Task: estimate the rev-vdW-DF2 result for Co(EtCp) adsorbed on Co(0001).
Answer: d_min(Co_ads-Co_surf) 2.26 Å, max. C-C bond length (adsorbate) 1.52 Å and max. Co-C bond length (adsorbate) 2.13 Å